Computed values

When AuPtMn2Sb2 (#160) is calculated with r2SCAN, the average Bader charge of Mn is 0.98 e, the average Bader charge of Pt is -1.33 e, the average Bader charge of Au is -1.09 e and the average Bader charge of Sb is 0.23 e.
When sodium titanium phosphate (#167) is calculated with r2SCAN, the band gap pressure coefficient is 27.6 meV/GPa, the computed band gap volume deformation potential is -3.14 eV, the computed direct band gap deformation potential ∂Eg,dir/∂ln V is -2.64 eV and the hydrostatic bulk modulus is 114 GPa.
We ran r2SCAN on PuTm6O12 (#148) and found that its enthalpy of formation is -3.79 eV per atom.
When VFe2S4 (#2) is calculated with r2SCAN, the Fe 3d PDOS at EF (states/eV/Fe atom) is 0.63, the V 3d PDOS at EF (states/eV/V atom) is 0.92 and the S 3p PDOS at EF (states/eV/S atom) is 0.20.
When ZnCoSc (#74) is calculated with r2SCAN, the elastic stiffness constant C11 is 179 GPa, the elastic stiffness constant C12 is 68.0 GPa, the elastic stiffness constant C13 is 93.9 GPa, the elastic stiffness constant C22 is 232 GPa, the elastic stiffness constant C23 is 56.9 GPa and the elastic stiffness constant C33 is 155 GPa.
We ran r2SCAN on PdMn2Te4 (#12) and found that its 3d-projected electron count per Mn site in the occupied bands is 5.5, its normalized first moment of the occupied Mn 3d projected density of states about EF is -3.40 eV, its 4d-projected electron count per Pd site in the occupied bands is 9.3, its normalized first moment of the occupied Pd 4d projected density of states about EF is -3.23 eV, its 5s-projected electron count per Te site in the occupied bands is 1.9 and its normalized first moment of the occupied Te 5s projected density of states about EF is -11.57 eV.
When 193Ir Mössbauer spectroscopy of Sn5Ir3Ca2 (#36) is calculated with r2SCAN, the mean IS (vs. metallic Ir) is -0.01 mm/s.
We ran r2SCAN+rVV10 on Cs2MnSnSe4 (Fddd) and found that its 5p-projected electron count per Cs site in the occupied bands is 6.0, its centroid of the occupied Cs 5p PDOS (E_VBM = 0) is -8.16 eV, its 3d-projected electron count per Mn site in the occupied bands is 5.3, its centroid of the occupied Mn 3d PDOS (E_VBM = 0) is -2.40 eV, its 5s-projected electron count per Sn site in the occupied bands is 1.2 and its centroid of the occupied Sn 5s PDOS (E_VBM = 0) is -8.01 eV.
When AmNa8Si6O18 (#166) is calculated with r2SCAN, the absolute local spin moment on Am including SOC is 4.42 μ_B and the net spin moment with SOC is 4.86 μB per formula unit.
We ran r2SCAN on Ru3Y5 (#140) and found that its optical reflectivity R at 450 nm is 60 %, its optical reflectivity R at 550 nm is 54 %, its optical reflectivity R at 633 nm is 56 % and its optical reflectivity R at 650 nm is 56 %.
When Ga5Cu2La (#71) is calculated with r2SCAN, the optical reflectivity R at 450 nm is 64 %, the optical reflectivity R at 550 nm is 67 %, the optical reflectivity R at 633 nm is 66 % and the optical reflectivity R at 650 nm is 66 %.
We ran r2SCAN on K5PaF9 (Cmc21) and found that its average Bader volume per K atom is 19.0 Å³, its average Bader volume per Pa atom is 16.1 Å³ and its average Bader volume per F atom is 16.1 Å³.